DFT results

1. Si(111) with one H bonded to every outermost Si atom, etch step (*Si)3SiH + HBr(g) → (*Si)2SiHBr + *SiH (HBr breaking the Si-Si back bond), simulation cell with a 1.15 nm² cross-section parallel to the surface: HSE06-D3(BJ)//r2SCAN+rVV10 (remark: r2SCAN+rVV10 missed its lab check on barriers) activation energy from the adsorbed state 1.64 eV, ETS relative to the separated reactants 1.44 eV, reverse activation energy 1.53 eV, overall barrier (largest rise from any state to a later one) 1.64 eV
2. OH-functionalized amorphous SiO2 at 4.1 OH/nm², etch step (*O)2SiF2 + FNO(g) → (*O)SiF3 + *ONO (FNO breaking the Si-O back bond; once the site has reacted with 1 HF), central Si with r(Si–F) = 1.57, 1.58 Å and r(Si–O) = 1.60, 1.61 Å before reaction, scissile bond 1.61 Å, A_cell = 1.45 nm²: r2SCAN+rVV10 (remark: this method missed its lab check on barriers; a lower path may exist; one patch of a glass that a learned potential made; one site of one small amorphous model; the surface is metastable, as it has a lower form) activation energy from the adsorbed state 0.42 eV, ETS (relative to separated reactants) -0.10 eV, reverse activation energy 0.38 eV
3. clean Pt(111) surface, etch step HF(g) → F (on 1 Pt) + H (on 1 Pt) (HF breaking its H-F bond), simulation cell with a 1.07 nm² cross-section parallel to the surface: r2SCAN+rVV10 (remark: not checked against measurements; its electronic state is in doubt) activation energy from the adsorbed state 0.74 eV, ETS relative to the separated reactants 0.50 eV, reverse activation energy 0.34 eV, overall barrier (largest rise from any state to a later one) 0.74 eV
4. a-Al2O3 with an OH site density of 7.2 sites/nm², reaction C3H9OSi* + H2 → C3H10OSi + H* at a full inhibitor layer of (dimethylamino)trimethylsilane (bound by SiMe3(NMe2) + H* → SiC3H9* + C2H7N; 2.7 per nm²), cell footprint 1.11 nm²: HSE06-D3(BJ)//r2SCAN+rVV10 (remark: r2SCAN+rVV10 missed its lab check on layers' densities and losses; one patch of a glass that a learned potential made; the slab has a lower form) activation barrier from the adsorbed state 2.01 eV, apparent activation energy relative to the separated reactants 1.87 eV, E(adsorbed products) − E(separated reactants) 1.54 eV, overall energy change of reaction from isolated reactants to isolated products 1.99 eV, ΔE_des (gaseous product) 0.45 eV
5. otherwise H-covered Si(001) with a (2×1) reconstruction, reaction H* + Cl* → HCl(g) (recombinative desorption) at neighbouring atoms of two dimers in one row (Si-H and Ge-Cl), cell cross-section 2.36 nm² parallel to the surface: rev-vdW-DF2//r2SCAN+rVV10 (remark: r2SCAN+rVV10 missed its lab check on barriers; a lower path may exist; the saddle may be that of another motion) forward reaction barrier, Ea,fwd 2.39 eV, reverse barrier from the adsorbed products 0.01 eV, Ea,overall incl. desorption (largest energy increase from any state to a later one) 2.59 eV
6. 4H-SiC(0001), with one OH on each top Si atom, reaction O-H* + HfCl4 → O-HfCl3* + HCl (first ligand exchange), 0.98 nm² cell: ωB97M-V//r2SCAN+rVV10 (remark: r2SCAN+rVV10 missed its lab check on barriers; on the hexagonally stacked one of this polytype's two terraces) activation energy from the adsorbed state 0.42 eV, TS energy vs. separated reactants -0.86 eV, reverse barrier from the adsorbed products 0.72 eV, Ea,overall incl. desorption (largest energy increase from any state to a later one) 0.42 eV
7. H-terminated Ge(001)-(2×1) under +1.5% biaxial strain, reaction H* + H* → H2(g) (recombinative desorption) with one atom from each of two neighbouring top atoms that aren't dimerised (GeH-H and GeH-H), cell cross-section 2.64 nm² parallel to the surface: r2SCAN+rVV10 (remark: this method missed its lab check on barriers; a lower path may exist) forward reaction barrier, Ea,fwd 2.05 eV, reverse barrier from the adsorbed products 2.07 eV
8. clean Si0.25Ge0.75(001)-(2×1) surface, pseudomorphically strained to Si (−3.0% strain), reaction Si2H6(g) → Si2H5* + H* (dissociative adsorption) at the two atoms of one dimer (bare Si and bare Si), cell cross-section 2.36 nm² parallel to the surface: rev-vdW-DF2//r2SCAN+rVV10 (remark: r2SCAN+rVV10 missed its lab check on barriers; one random arrangement of the alloy) activation energy from the adsorbed state 0.34 eV, TS energy vs. separated reactants -0.21 eV, reverse activation energy 1.96 eV, overall energy barrier (largest rise from any state to a later one) 0.34 eV
9. pristine GaAs(110), etch step HF(g) → F (on 1 Ga) + H (on 1 As) (HF splitting its H-F bond, starting over Ga and As), computational cell spanning 1.35 nm² in the surface plane: r2SCAN+rVV10 (remark: not checked against measurements) activation energy from the adsorbed state 0.33 eV, ETS (relative to separated reactants) -0.25 eV, reverse activation energy 0.44 eV
10. otherwise clean (11-20)-oriented GaN surface, reaction CH3* + H* → CH4(g) (recombinative desorption) at two bonded surface atoms (Ga-CH3 and N-H), cell cross-section 1.14 nm² parallel to the surface: r2SCAN+rVV10 (remark: this method missed its lab check on barriers) forward reaction barrier, Ea,fwd 2.07 eV, reverse barrier from the adsorbed products 1.40 eV
11. Rh(111) clean surface, reaction SiH2Cl* → SiH2* + Cl* (further dissociation; following SiH2Cl2 → SiH2Cl* + Cl*; the grafted Si is bonded to three Rh of the surface), cell cross-section 0.99 nm² parallel to the surface: r2SCAN+rVV10 (remark: not checked against measurements; r2SCAN+rVV10's magnetism here may be an artefact) forward barrier from the beginning of the reaction path 0.08 eV, reverse activation energy 0.61 eV
12. a-Si3N4 with 4.3 NH2/nm² and 4.3 NH/nm², reaction AlH3(NMe3) → AlH3* + NMe3 (AlH3(NMe3) = trihydrido(trimethylamine)aluminium), cell footprint 1.16 nm²: ωB97M-V//r2SCAN+rVV10 (remark: r2SCAN+rVV10 missed its lab check on barriers; its edge-sharing tetrahedra may be unusually reactive; one patch of a glass that a learned potential made; the saddle may be that of another motion; the slab has a lower form) activation barrier from the adsorbed state 0.44 eV, apparent activation energy relative to the separated reactants -0.71 eV